Calculated properties

O vacancy in amorphous In–Al–Zn–O with a cation ratio In:Al:Zn of 3:1:2, avg. over sites by HISS (remark: a learned potential made the glass; leaves out levels buried in the valence band, so may be too shallow; some of its traps are shallow in r2SCAN, and may ionise in a larger cell) -> E_KS − E_CBM for the filled defect level, q = 0 -1.71 eV
O vacancy in amorphous In–Hf–Zn–O with a cation ratio In:Hf:Zn of 3:1:2, avg. over sites by DD-PBE0 (remark: a learned potential made the glass; leaves out levels buried in the valence band, so may be too shallow; some of its traps are shallow in r2SCAN, and may ionise in a larger cell) -> E_KS − E_CBM for the filled defect level, q = 0 -2.04 eV